Simulation summary

cubic cadmium telluride, Ge$_{Te}$ by r2SCAN+rVV10 -> closest germanium–cadmium distance, charge state +2 2.50 Å, magnitude of the Ge displacement from its lattice site for defect charge +2 1.99 Å, closest germanium–cadmium distance, charge state -1 2.55 Å, magnitude of the Ge displacement from its lattice site for defect charge -1 0.10 Å